formula & symmetry & system & theory & remark & result \\
\hline
ordered Ta$_{0.25}$Nb$_{0.75}$O$_2$ & Cmmm, No. 65 & -1% axial strain in the [001] direction & r2SCAN & - & electronic DOS in a window of about ±0.4 eV centered on the Fermi energy 0.331 states/eV per atom; strain energy 0.676 meV atom⁻¹; axial stress under uniaxial loading (tensile positive) -1.765 GPa \\
AlB$_5$P$_6$ & P$\bar{6}$2m, No. 189 & - & PBE+D3(BJ) & doubtful & electronic DOS in a window of about ±0.4 eV centered on the Fermi energy 0.060 states/eV per atom \\
TiWRe$_2$Te$_8$ & Pm, No. 6 & - & rev-vdW-DF2 & - & electronic DOS in a window of about ±0.4 eV centered on the Fermi energy 0.453 states/eV per atom \\
Pb3HfNb2O9 & Cmmm & - & LDA & - & electronic DOS in a window of about ±0.4 eV centered on the Fermi energy 0.303 states/eV per atom \\
VZrSi$_4$ & P2/c, No. 13 & fixed ZrTiSi$_4$ cell & AM05 & - & electronic DOS in a window of about ±0.4 eV centered on the Fermi energy 0.397 states/eV per atom \\
GaMn$_3$Li$_2$O$_8$ & R$\bar{3}$m, No. 166 & at 12 GPa & PBEsol & - & electronic DOS in a window of about ±0.4 eV centered on the Fermi energy 0.208 states/eV per atom; DOS spin polarization near E$_F$ -99.44 %; largest atomic spin magnetic moment 2.473 μ_B \\
CoRh & P4/mmm, No. 123 & - & r2SCAN & doubtful: a missing or small moment may come from starting with too little spin, or none & electronic DOS in a window of about ±0.4 eV centered on the Fermi energy 1.650 states/eV per atom \\
Mo$_3$NbN$_4$ & P$\bar{6}$m2, No. 187 & P$\bar{6}$m2 chemical order, 12% hetero-pairs & PBE & - & electronic DOS in a window of about ±0.4 eV centered on the Fermi energy 0.457 states/eV per atom \\
Tl$_2$Ba$_2$CuO$_6$ (Tl-2201) & I4/mmm, No. 139 & +4.5% axial strain in the [110] direction & r2SCAN & - & electronic DOS in a window of about ±0.4 eV centered on the Fermi energy 0.109 states/eV per atom \\
MnGa4 & Im-3m & - & PBEsol & doubtful & electronic DOS in a window of about ±0.4 eV centered on the Fermi energy 0.373 states/eV per atom \\
Zr3TaS8 & P2/m & - & SCAN & doubtful: the average over energy may be far from the value at the Fermi level itself, and can even change the other way & electronic DOS in a window of about ±0.4 eV centered on the Fermi energy 0.265 states/eV per atom \\
Th$_2$As$_2$SeS & P2$_1$/m, No. 11 & at 3 GPa & PBEsol & - & electronic DOS in a window of about ±0.4 eV centered on the Fermi energy 0.389 states/eV per atom \\
Ni$_9$PtFe$_2$ & P4/mmm, No. 123 & (001) in-plane biaxial strain of +2% & PBEsol & - & electronic DOS in a window of about ±0.4 eV centered on the Fermi energy 1.043 states/eV per atom; DOS spin polarization near E$_F$ -54.20 %; largest atomic spin magnetic moment 2.848 μ_B; strain energy 6.789 meV atom⁻¹; mean in-plane stress σ$_∥$ (positive = tensile) 4.972 GPa \\
ReSnS$_2$Te$_2$ & Pmn2$_1$, No. 31 & - & rev-vdW-DF2 & - & electronic DOS in a window of about ±0.4 eV centered on the Fermi energy 0.532 states/eV per atom \\
Fe$_4$CrB$_2$Si & I4/mcm, No. 140 & - & r2SCAN & - & electronic DOS in a window of about ±0.4 eV centered on the Fermi energy 0.611 states/eV per atom; DOS spin polarization near E$_F$ -7.51 %; largest atomic spin magnetic moment 2.013 μ_B \\
TaTe2 & P63mc & - & PBE & - & electronic DOS in a window of about ±0.4 eV centered on the Fermi energy 0.679 states/eV per atom \\
TiMo3Fe8 & P3m1 & -1.5% uniaxial strain along [0001], other dimensions held & PBE & - & electronic DOS in a window of about ±0.4 eV centered on the Fermi energy 1.351 states/eV per atom \\
SnGe$_{10}$Si & Pm, No. 6 & - & LDA & - & electronic DOS in a window of about ±0.4 eV centered on the Fermi energy 0.057 states/eV per atom \\
ZrCoN$_2$Cl & F222, No. 22 & (001) in-plane biaxial strain of +1.2% & PBEsol & - & electronic DOS in a window of about ±0.4 eV centered on the Fermi energy 0.571 states/eV per atom; largest atomic spin magnetic moment 1.693 μ_B; mean in-plane stress σ$_∥$ (positive = tensile) 1.382 GPa \\
Co5Ni2SiGe3 & P-6m2 & - & PBEsol & - & electronic DOS in a window of about ±0.4 eV centered on the Fermi energy 0.882 states/eV per atom; DOS spin polarization near E$_F$ -25.43 %; largest atomic spin magnetic moment 0.863 μ_B \\
V$_2$Nb$_4$C$_3$N$_3$ & P3m1, No. 156 & - & PBEsol & - & electronic DOS in a window of about ±0.4 eV centered on the Fermi energy 0.505 states/eV per atom \\
CuZn6O7 & R3m & - & rev-vdW-DF2 & doubtful & electronic DOS in a window of about ±0.4 eV centered on the Fermi energy 0.211 states/eV per atom \\
ReMo$_3$S$_8$ & Imm2, No. 44 & shear strain of +3.6% between the [001] and [010] directions & PBE & - & electronic DOS in a window of about ±0.4 eV centered on the Fermi energy 0.238 states/eV per atom \\
Zr$_4$GeBi$_7$ & Pm, No. 6 & - & PBEsol & - & electronic DOS in a window of about ±0.4 eV centered on the Fermi energy 0.385 states/eV per atom \\
MoHf$_3$N$_2$ & Cc, No. 9 & - & PBE & - & electronic DOS in a window of about ±0.4 eV centered on the Fermi energy 0.425 states/eV per atom \\
Zn3Al2Ge3N8 & Cmm2 & +2.25% biaxial strain in the (001) plane, other dimensions held & LDA & - & electronic DOS in a window of about ±0.4 eV centered on the Fermi energy 0.027 states/eV per atom \\
Sn$_2$Si & P3m1, No. 156 & - & PBE & - & electronic DOS in a window of about ±0.4 eV centered on the Fermi energy 0.174 states/eV per atom \\
Ti$_2$TaBa$_3$O$_9$ & P4/mmm, No. 123 & +1% axial strain in the [110] direction & PBE & - & electronic DOS in a window of about ±0.4 eV centered on the Fermi energy 0.189 states/eV per atom; DOS spin polarization near E$_F$ 18.61 %; strain energy 0.988 meV atom⁻¹; axial stress under uniaxial loading (tensile positive) 2.508 GPa \\
ordered PtS$_{0.5}$Se$_{1.5}$ & Pm, No. 6 & Pm chemical order, 42% hetero-pairs & rev-vdW-DF2 & - & electronic DOS in a window of about ±0.4 eV centered on the Fermi energy 0.284 states/eV per atom; energy relative to the ordered P2/m structure -0.107 meV atom⁻¹ \\
Ti$_3$NbO$_8$ & Immm, No. 71 & (001) in-plane biaxial strain of -0.5% & GFN1-xTB (tight binding) & doubtful: the average over energy may be far from the value at the Fermi level itself, and can even change the other way & electronic DOS in a window of about ±0.4 eV centered on the Fermi energy 0.396 states/eV per atom \\
pyrite-type PtSb2 & Pa-3 & - & PBE & - & electronic DOS in a window of about ±0.4 eV centered on the Fermi energy 0.202 states/eV per atom \\
KRe2S6 & Fd-3m & - & r2SCAN+rVV10 & - & electronic DOS in a window of about ±0.4 eV centered on the Fermi energy 0.853 states/eV per atom \\